Computed values

Bi₃InTe₃ in R3m (biaxial ε∥ = +1%, (0001) plane) was studied in PBE+D3(BJ), where its energy relative to the unstrained cell equals 0.674 meV/atom and its mean in-plane stress, positive in tension equals 0.282 GPa.